{"formula": "MgBa2SeO6", "sg": "#225", "case": "neutral O vacancy, 40 atoms per supercell", "xc": "hybrid DFT (HSE06)", "calculated widest gap near the Fermi level [eV]": 2.318, "calculated gap between filled and empty levels [eV]": 2.318}
{"formula": "Ni2Co5Mn3", "sg": "#123", "case": "(110) slab, thickness t = 6.9 Å", "xc": "BEEF-vdW", "remark": "not the ground state", "work function [eV]": 4.60}
{"formula": "PdNb2", "sg": "#129", "case": "Ag at the Pd position, 1 out of 8", "xc": "HSE12s", "density of states within about 0.4 eV of the Fermi level [states/eV per atom]": 0.670}
{"formula": "stannite CdCu2SiTe4", "xc": "TM", "calculated widest gap near the Fermi level [eV]": 0.581, "calculated gap between filled and empty levels [eV]": 0.581}
{"formula": "ordered Sr1.25Ca0.75Si", "sg": "#6", "case": "Ge at the Si position (site 4 of 4), 1 out of 8", "xc": "hybrid DFT (HSE06)", "calculated widest gap near the Fermi level [eV]": 0.837, "calculated gap between filled and empty levels [eV]": 0.837}
{"formula": "RuSbAs", "sg": "P21/c", "case": "(010) surface, 12.8 Å film", "xc": "HSEsol", "electron affinity [eV]": 4.66}
{"formula": "C3Se2Cl4", "sg": "#11", "case": "neutral Se vacancy, 36 atoms per supercell", "xc": "DD-RSH-CAM", "calculated widest gap near the Fermi level [eV]": 2.842, "calculated gap between filled and empty levels [eV]": 2.842}
{"formula": "Hf3Se", "sg": "#82", "case": "(110) slab, thickness t = 15.3 Å", "xc": "hybrid DFT (HSE06)", "calculated band gap [eV]": 0.00}
{"formula": "V2TaZrGe2", "sg": "#99", "case": "Hf at the Zr position, 1 out of 4", "xc": "mBEEF", "density of states within about 0.4 eV of the Fermi level [states/eV per atom]": 0.451}
{"formula": "AlMnLa3S7", "sg": "#173", "case": "Zn at the Mn position, 1 out of 4", "xc": "DFT (PBEsol)", "remark": "not the ground state", "substitution energy [eV]": -0.29}
{"formula": "AgAu2RhMg4", "sg": "#166", "xc": "MS0", "density of states within about 0.4 eV of the Fermi level [states/eV per atom]": 0.322}
{"formula": "Ga2InBa5", "sg": "#140", "case": "neutral antisite Ga on the In sublattice, 32 atoms per supercell", "xc": "hybrid DFT (HSE06)", "density of states within about 0.4 eV of the Fermi level [states/eV per atom]": 0.861}
{"formula": "ordered W0.25Mo0.75S1.5Te0.5", "sg": "#187", "case": "neutral Mo vacancy (next to 6 S), 36-atom cell, chemical potentials of the pure elements", "xc": "r²SCAN+rVV10", "defect formation energy [eV]": 6.12}
{"formula": "ordered HfS1.6Se0.4", "case": "neutral Hf vacancy (next to 4 S and 2 Se) in a sheet, 30-atom cell, chemical potentials of the pure elements", "xc": "hybrid DFT (HSE06)", "remark": "doubtful: it includes the strain energy of another functional's geometry", "defect formation energy [eV]": 8.31}
{"formula": "NiMoSrP2", "sg": "#119", "case": "(100) slab, thickness t = 5.8 Å", "xc": "HISS", "calculated band gap [eV]": 0.00}
{"formula": "Ir2WNb", "sg": "#47", "xc": "DFT (r2SCAN)", "lattice constant a [Å]": 2.801, "lattice constant b [Å]": 3.907, "lattice constant c [Å]": 5.607}
{"formula": "ordered Mg0.4Cd0.6Te", "sg": "#44", "case": "(100) slab, thickness t = 4.6 Å", "xc": "DFT (r2SCAN)", "electron affinity [eV]": 3.10}
{"formula": "InRh2Mg", "sg": "#225", "xc": "DFT (PBEsol)", "energy of formation [eV per atom]": -0.52}
{"formula": "ZnZr3O", "sg": "#63", "xc": "hybrid DFT (HSE06)", "remark": "doubtful: it includes the strain energy of another functional's geometry", "energy of formation [eV per atom]": -1.27}
{"formula": "LaCoC", "sg": "P42/mmc", "case": "neutral C vacancy, 24-atom cell", "xc": "DFT (r2SCAN)", "remark": "doubtful", "density of states within about 0.4 eV of the Fermi level [states/eV per atom]": 0.531}
{"formula": "CoFe6", "sg": "#148", "case": "(11-20) slab, thickness t = 5.2 Å", "xc": "DFT (r2SCAN)", "net moment [μB per atom]": 2.73}
{"formula": "Zr3IrN", "sg": "Cmcm", "case": "neutral B interstitial, 30-atom cell", "xc": "r²SCAN+SOC", "density of states within about 0.4 eV of the Fermi level [states/eV per atom]": 0.544}
{"formula": "Au2Pd2Ni3La2", "sg": "#42", "xc": "DFT (r2SCAN)", "remark": "doubtful: the cell and its end members may not have kept one structure", "energy of mixing from La2Ni3Pd4 and La2Ni3Au4 in the Fmmm structure [meV/atom]": -21.75}
{"formula": "Ta2ScSr3O9", "sg": "#164", "case": "neutral Sr vacancy (site 2 of 2), 30-atom cell, chemical potentials of the pure elements", "xc": "r²SCAN+SOC", "remark": "doubtful: it includes the strain energy of another functional's geometry", "defect formation energy [eV]": 1.85}